Calculated properties

Calculations on the (100) facet of Ta<sub>2</sub>WMn intermetallic in #51 (8.9 Å film) with HSE06 (remark: doubtful: it includes the strain energy of another functional's geometry) yield a surface energy per unit area of 3.3 J/m².
Calculations on the (101) facet of Mo<sub>2</sub>Ni intermetallic in #140 (7.4 Å film) with PBEsol yield a surface energy per unit area of 3.1 J/m².
With r²SCAN+SOC, we obtain for the (100) facet of yttrium rhodium gallium silicide (YRh<sub>2</sub>GaSi) in #129 (4.1 Å film) (remark: doubtful: it includes the strain energy of another functional's geometry) a surface energy per unit area of 1.6 J/m².
Calculations on a (001)-oriented Nb<sub>4</sub>GeSe<sub>8</sub> surface in #216 (10.4 Å film) with vdW-DF-C09 (remark: doubtful: it includes the strain energy of another functional's geometry) yield a surface energy per unit area of 0.6 J/m².
Calculations on the (001) facet of aluminum selenide (Al<sub>5</sub>Se<sub>8</sub>) in #216 (10.4 Å film) with PBEsol yield a surface energy per unit area of 0.2 J/m².
With HISS, we obtain for the (100) facet of tin mercury sulfide (SnHgS<sub>2</sub>) in #2 (7.5 Å film) (remark: doubtful: it includes the strain energy of another functional's geometry) a surface energy per unit area of 0.1 J/m².
With r2SCAN, we obtain for the (110) facet of Zr<sub>3</sub>Ag<sub>5</sub> intermetallic in #123 (11.8 Å film) a surface energy per unit area of 1.3 J/m².
With PBEsol, we obtain for the (11-20) facet of Ta<sub>7</sub>Mo intermetallic in #166 (11.5 Å film) a surface energy per unit area of 2.7 J/m².
Calculations on the (001) facet of YIrSn intermetallic in #62 (15.9 Å film) with SevenNet-l3i5 (machine-learned potential) yield a surface energy per unit area of 0.9 J/m².
With PBEsol, we obtain for the (100) surface of SrCaHgP2 in Cmc21 (8.5 Å film) a surface energy per unit area of 1.0 J/m².
With PET-MAD-S 1.6 (machine-learned potential), we obtain for a (010)-oriented SnSi<sub>8</sub>C surface in #8 (3.7 Å film) a surface energy per unit area of 1.0 J/m².
With r2SCAN, we obtain for the (110) surface of TaPt2 in I4/mmm (4.8 Å film) a surface energy per unit area of 1.9 J/m².
With r2SCAN, we obtain for the (110) facet of TiVZn<sub>4</sub> intermetallic in #123 (9.6 Å film) (remark: doubtful: the cell isn't fully relaxed) a surface energy per unit area of 1.4 J/m².
With PBEsol, we obtain for a (010)-oriented cementite-type Cr<sub>3</sub>C surface (16.5 Å film) a surface energy per unit area of 3.8 J/m².
Calculations on a (100)-oriented Zn<sub>5</sub>S<sub>2</sub>SeTe<sub>2</sub> surface in #119 (8.1 Å film) with HSE06 yield a surface energy per unit area of 0.3 J/m².
With PBEsol, we obtain for a (100)-oriented Ca<sub>2</sub>B<sub>2</sub>SiO<sub>7</sub> surface in #113 (7.1 Å film) a surface energy per unit area of 0.9 J/m².
With HSE06, we obtain for the (110) facet of Au<sub>2</sub>CuSn<sub>4</sub> intermetallic in #12 (7.7 Å film) (remark: doubtful: it includes the strain energy of another functional's geometry) a surface energy per unit area of 0.6 J/m².
Calculations on the (10-11) facet of zirconium titanium antimonide (ZrTi<sub>6</sub>Sb<sub>6</sub>) in #191 (8.6 Å film) with PBEsol yield a surface energy per unit area of 1.3 J/m².
With PET-MAD-S 1.6 (machine-learned potential), we obtain for the (110) surface of CdHg2Te3 in F222 (4.5 Å film) a surface energy per unit area of 0.2 J/m².
With PBEsol, we obtain for a (010)-oriented AgScSrSeTe<sub>2</sub> surface in #63 (14.1 Å film) a surface energy per unit area of 0.7 J/m².
Calculations on the (010) facet of Fe<sub>3</sub>Ni intermetallic in #71 (9.8 Å film) with r2SCAN (remark: doubtful: it includes the strain energy of another functional's geometry) yield a surface energy per unit area of 2.3 J/m².
Calculations on the (010) surface of GeSiCSn in Pmm2 (16.9 Å film) with HSE06 (remark: doubtful: it includes the strain energy of another functional's geometry) yield a surface energy per unit area of 1.2 J/m².
Calculations on the (010) facet of yttrium nickel germanide (Y<sub>2</sub>NiGe<sub>6</sub>) in #38 (4.0 Å film) with r²SCAN+SOC (remark: doubtful: it includes the strain energy of another functional's geometry) yield a surface energy per unit area of 1.0 J/m².
With SCAN+rVV10, we obtain for the (100) facet of hafnium silicide (Hf<sub>3</sub>Si) in #139 (6.2 Å film) (remark: doubtful: it includes the strain energy of another functional's geometry) a surface energy per unit area of 2.0 J/m².